We ran ωB97X-D3(BJ) on the homogeneous gas reaction in which ReCl$_5$ and AlH$_3$ swap ligands to yield ReHCl$_4$ and AlH$_2$Cl and found that its length of the newly formed Re–H bond in the first product is 1.63 angstrom, its MBO of the newly formed Re–H bond in product 1 is 0.94, its Hirshfeld partial charge on the Re atom of the first product is 0.43 e, its d(Al–Cl) of the new bond in the second product is 2.10 angstrom, its BO_Mayer(Al–Cl) of the new bond in product 2 is 1.18 and its Hirshfeld (stockholder) charge on the second product's Al atom is 0.52 e.